With PBE+D3, we obtain for substitutional silver on the germanium site (AgGe) in Si2GeO6 (C2, No. 5) (substituted fraction x = 1/4) (remark: doubtful: it includes the strain energy of another functional's geometry) a substitutional energy of 8.24 eV.

With DFT (r2SCAN), we obtain for Sn2Si3CGe4 (Imm2) a D(E) averaged from about 0.4 eV below to about 0.4 eV above E_F of 0.102 states/eV per atom.

With DFT (r2SCAN), we obtain for TaNbV2O10 (Pm) a heat of formation of -2.66 eV per atom.

Calculations on a two-dimensional structure of vanadium diselenide (VSe2) (P-3m1, No. 164) (4-layer) with PBE+D3(BJ) yield a cleavage energy E_cl of 0.62 J m⁻².

With DFT (r2SCAN), we obtain for a neutral oxygen-site vacancy (VO) (site 3 of 4) in SnGe2SiO8 (Imm2, No. 44) (36-atom supercell) a mean outward relaxation of the nearest neighbours around the defect of -0.082 angstrom and a maximum change in position of a host atom of 0.341 angstrom.

Calculations on substitutional indium on the mercury site (InHg) (next to 1 Se and 5 Te) in HgSnSeTe (Pm, No. 6) (in-plane biaxial strain of -1.6%, (100)-oriented ({100} in the tetragonal setting), 1 of 8 sites doped) with DFT (r2SCAN) (remark: doubtful: it includes the strain energy of another functional's geometry) yield a substitutional energy of -0.83 eV.

Calculations on a sheet of HfMoS4 (Pm) (1 layer) with DFT (LDA) yield a work function of 6.44 eV.

Calculations on GaAlSe3 (Cm) with DFT-PBEsol yield a wavenumber of the lowest-lying optical phonon at the Brillouin zone centre (negative if imaginary) of 47.78 cm-1.

With DFT-PBE, we obtain for the Mn3Ge (0001) surface (P6_3/mmc, No. 194) (4.2 Å thick layer) a D(E) averaged from about 0.2 eV below to about 0.2 eV above E_F of 1.203 states/eV per atom, a spin polarisation in the vicinity of the Fermi level of -4.25 % and a largest atomic spin magnetic moment of 2.321 Bohr magnetons.

Calculations on TaGe2 (P3212) with DFT (LDA) yield a D(E) averaged from about 0.4 eV below to about 0.4 eV above E_F of 0.323 states/eV per atom.

With vdW-DF2, we obtain for substitutional niobium on the hafnium site (NbHf) in HfTi2CN2 (P3m1, No. 156) (substituted fraction x = 1/4) a D(E) averaged from about 0.4 eV below to about 0.4 eV above E_F of 0.392 states/eV per atom.

Calculations on NaLaHf2O6 (I-42m) with MACE-MPA-0+D3(BJ) (machine-learned potential) yield an average volume per atom of 13.2 A^3/atom.

With DFT (LDA), we obtain for a neutral magnesium-site vacancy (VMg) in trirutile magnesium antimonate (36-atom supercell) (remark: doubtful: the moment doesn't fit the electron count, so bands are partly filled on this k-mesh) a total magnetic moment per cell of 0.985 Bohr magnetons and a largest atomic spin magnetic moment of 0.300 Bohr magnetons.

With MACE-MPA-0 (machine-learned potential), we obtain for AlSc2GaO6 (R3, No. 146) a bulk modulus K of 175 GPa.

With HSE06@PBE, we obtain for the ZnMg4S5 (100) surface (C2/m, No. 12) (5.3 Å thick layer) an electron affinity (EA) of 3.29 eV.

With DFT-PBE, we obtain for Cs2IBr (P4/mmm, No. 123) an average high-frequency dielectric constant of 3.053, a direction-averaged n(0) of 1.747 and a linear birefringence (e-ray index minus o-ray index) of 0.006.